Simulation summary

r²SCAN predicts that an O atom (bonded to 1 Ga and 2 Zn; 2.86 Å from the defect) at interstitial H (charge +1; as a hydroxyl; nearest metals Ga at 2.3 Å, Zn at 2.6 Å, Zn at 2.8 Å, Ga at 3.3 Å and In at 3.5 Å) in InGaZnO$_{4}$ (amorphous, low density, 5.24 g/cm³) (remark: not checked against measurements; a learned potential made the glass; without the cell's charged background, about 0.2 eV higher per unit of positive charge; with the core hole its sign may differ) has an initial-state O 1s core-level binding energy shift relative to the O average in the defect-free film of -0.44 eV and an O 1s binding energy shift without final-state effects, relative to the same atom in the absence of the defect of -0.03 eV.